Calculated properties

Sr3Ti2O7:Zr (Ruddlesden-Popper structure, 1 Zr in place of Ti per 2 f.u.), stress-free, space group C2, the ideal Ruddlesden-Popper cell's axes a ≤ b | r2SCAN+rVV10 (remark: not checked against measurements; includes local shifts around the defects) | mean polar displacement of Ti along a 0.000 Å | mean polar displacement of Ti along b 0.000 Å | mean polar displacement of Ti along c 0.007 Å
rutile-phase TiO2 containing 1 La and 1 V in place of Ti atoms per 8 formula units, lowest arrangement found, stress-free, space group P1, the ideal rutile cell's axes a ≤ b | r2SCAN+rVV10 (remark: not checked against measurements; the rutile cell is partly reconstructed; undoped rutile TiO2 comes out much too soft; includes local shifts around the defects) | mean polar displacement of Ti along a 0.031 Å | mean polar displacement of Ti along b 0.024 Å | mean polar displacement of Ti along c 0.056 Å
rutile-phase TiO2 containing 1 Al and 1 Ta in place of Ti atoms per 8 formula units, lowest arrangement found, (001) film at +2% biaxial strain, space group Cm, the ideal rutile cell's axes a ≤ b | DFT (PBEsol) (remark: not checked against measurements; undoped rutile TiO2 comes out much too soft; includes local shifts around the defects) | mean polar displacement of Ti along a 0.029 Å | mean polar displacement of Ti along b 0.029 Å | mean polar displacement of Ti along c 0.032 Å
anatase TiO2 with 2 In for Ti and 2 interstitial H in 8 formula units, lowest arrangement found, stress-free, space group P1, the ideal anatase cell's axes a ≤ b | DFT (PBEsol) (remark: not checked against measurements; includes local shifts around the defects) | mean polar displacement of Ti along a 0.014 Å | mean polar displacement of Ti along b 0.036 Å | mean polar displacement of Ti along c 0.037 Å | ionic polarization from formal charges 2.8 μC/cm²
Sr2TiO4:K,Ta (RP structure, 1 K_Sr and 1 Ta_Ti per 4 f.u.), lowest arrangement found, stress-free, space group Pmm2, the ideal Ruddlesden-Popper cell's axes a ≤ b | r2SCAN+rVV10 (remark: not checked against measurements; includes local shifts around the defects) | mean polar displacement of Ti along a 0.000 Å | mean polar displacement of Ti along b 0.000 Å | mean polar displacement of Ti along c 0.030 Å | ionic polarization from formal charges 2.7 μC/cm²
Al-doped rutile TiO2 with 2 Al replacing Ti and 1 O vacancy per 8 formula units, lowest arrangement found, (001) film clamped to the lattice of RuO2, space group Cm, the ideal rutile cell's axes a ≤ b | DFT-LDA (remark: not checked against measurements; undoped rutile TiO2 comes out much too soft; includes local shifts around the defects) | mean polar displacement of Ti along a 0.027 Å | mean polar displacement of Ti along b 0.027 Å | mean polar displacement of Ti along c 0.043 Å | ionic polarization from formal charges 10.5 μC/cm²
perovskite-type SrTiO3 in which magnesium replaces 1 of the titanium atoms and lanthanum replaces 2 of the strontium atoms in 4 formula units, lowest arrangement found, stress-free, space group P1, pseudocubic axes a ≤ b ≤ c | DFT-LDA (remark: not checked against measurements; omits the quantum motion that keeps real SrTiO3 non-polar; includes local shifts around the defects) | mean polar displacement of Ti along a 0.019 Å | mean polar displacement of Ti along b 0.041 Å | mean polar displacement of Ti along c 0.000 Å
8-formula-unit SrTiO3 perovskite supercell with 4 Ca substituted for Sr, one quasi-random cell, stress-free, space group Pmm2, pseudocubic axes a ≤ b ≤ c | DFT-LDA (remark: not checked against measurements; the perovskite cell's tilts and polarity may come from its cation order; omits the quantum motion that keeps real SrTiO3 non-polar; includes local shifts around the defects) | mean polar displacement of Ti along a 0.000 Å | mean polar displacement of Ti along b 0.000 Å | mean polar displacement of Ti along c 0.141 Å
rutile-type TiO2 with 1 Al on the Ti sublattice and 1 F on the O sublattice per 8-formula-unit cell, lowest arrangement found, (110) film clamped to the lattice of IrO2, space group Cm, the ideal rutile cell's axes a ≤ b | DFT (PBEsol) (remark: not checked against measurements; undoped rutile TiO2 comes out much too soft; includes local shifts around the defects) | mean polar displacement of Ti along a 0.004 Å | mean polar displacement of Ti along b 0.004 Å | mean polar displacement of Ti along c 0.218 Å
a (110) superlattice of rutile TiO2 and SiO2, 1 and 1 cation planes in turn, stress-free, space group Pmm2, the ideal rutile cell's axes a ≤ b | r2SCAN+rVV10 (remark: not checked against measurements; undoped rutile TiO2 comes out much too soft) | mean polar displacement of Ti along a 0.000 Å | mean polar displacement of Ti along b 0.000 Å | mean polar displacement of Ti along c 0.047 Å
TiO2/ZrO2 superlattice (rutile phase, (100) stacking), 5 and 1 cation planes in turn, stress-free, space group P2, the ideal rutile cell's axes | DFT-LDA (remark: not checked against measurements; the rutile cell can't hold a distortion that may lower it; functionals disagree on how polar it is; its symmetry isn't settled; undoped rutile TiO2 comes out much too soft) | mean polar displacement of Ti along a 0.000 Å | mean polar displacement of Ti along b 0.000 Å | mean polar displacement of Ti along c 0.017 Å
SrTiO3 perovskite, (111) film at +0.5% biaxial strain, space group Cc, pseudocubic axes a ≤ b ≤ c | r2SCAN+rVV10 (remark: not checked against measurements; functionals disagree on how polar it is; its symmetry isn't settled; omits the quantum motion that keeps real SrTiO3 non-polar) | mean polar displacement of Ti along a 0.049 Å | mean polar displacement of Ti along b 0.044 Å | mean polar displacement of Ti along c 0.044 Å
perovskite SrTiO3 with 6 Hf for Ti in 8 formula units, one quasi-random cell, stress-free, space group P21, pseudocubic axes a ≤ b ≤ c | DFT-LDA (remark: not checked against measurements; omits the quantum motion that keeps real SrTiO3 non-polar; includes local shifts around the defects) | mean polar displacement of Ti along a 0.000 Å | mean polar displacement of Ti along b 0.000 Å | mean polar displacement of Ti along c 0.119 Å
anatase TiO2 with 2 Al for Ti and 1 O vacancy in 16 formula units, one quasi-random cell, stress-free, space group P1, the ideal anatase cell's axes a ≤ b | DFT (PBEsol) (remark: not checked against measurements; includes local shifts around the defects) | mean polar displacement of Ti along a 0.009 Å | mean polar displacement of Ti along b 0.033 Å | mean polar displacement of Ti along c 0.026 Å | ionic polarization from formal charges 5.8 μC/cm²
a (100) superlattice of rutile TiO2 and HfO2, 1 and 1 cation planes in turn, stress-free, space group Cmm2, the ideal rutile cell's axes | DFT (PBEsol) (remark: not checked against measurements; its symmetry isn't settled; undoped rutile TiO2 comes out much too soft) | mean polar displacement of Ti along a 0.000 Å | mean polar displacement of Ti along b 0.000 Å | mean polar displacement of Ti along c 0.230 Å